compound  space group  system  theory  remark  result
β-N₄Si₃  P6₃/m, no. 176  nearest-neighbor C_Si–Ge_Si pair, charge 0, atom: C with 4 N at 1.50 to 1.56 Å, part of the defect  PBEsol ΔSCF on r2SCAN geometries  such values missed their lab check  core-level C 1s binding-energy shift (relative to C on Si's site at charge 0) 0.01 eV
dried a-SiO₂ slab with a free OH coverage of 1.4 nm⁻² and strained Si exposed at the surface  -  C atom (bonded to 3 H and C; one of 3 alike) of intact adsorbed tBuCOOH, surface concentration Γ = 0.69 nm⁻²  PBEsol ΔSCF on r2SCAN+rVV10 geometries  not checked against measurements; one small patch, and a learned potential made the glass; the surface is metastable, as it has a lower form; at best metastable, as a reacted form is lower  core-level C 1s binding-energy shift (relative to C bonded to 3 H and C in gaseous tBuCOOH) 0.46 eV
bare Ru(0001)  -  C atom (in C2H6N; bonded to 3 H and N; one of 2 alike) of the adsorbed product of the step Hf(NMe2)4 → Hf(NMe2)3* + NMe2*, coverage 0.99 per nm²  r2SCAN ΔSCF on r2SCAN+rVV10 geometries  not checked against measurements; the product may have lower forms  core-level C 1s binding-energy shift (relative to C bonded to 3 H and N in gaseous Hf(NMe2)4, after adding the adsorbate-free surface's work function) -0.66 eV; initial-state part of the C 1s shift (relative to C bonded to 3 H and N in gaseous Hf(NMe2)4, after adding the adsorbate-free surface's work function) 1.82 eV; final-state (screening) part of the C 1s shift (relative to C bonded to 3 H and N in gaseous Hf(NMe2)4, after adding the adsorbate-free surface's work function) -2.48 eV
4H-CSi  -  nearest-neighbor N_C–P_Si pair, 4H polytype, charge 0, on the C site with 4 Si at 1.88 to 1.90 Å and the Si site with 4 C at 1.88 to 1.89 Å, atom: C with 1 P at 1.81 Å and 3 Si at 1.88 to 1.91 Å, 1.8 Å from the defect  HSE06 ΔSCF on r2SCAN geometries  such values missed their lab check  core-level C 1s binding-energy shift (relative to the same site in the perfect crystal) 0.56 eV; core-level C 1s binding-energy shift (relative to the mean over C's sites in the perfect crystal) 0.53 eV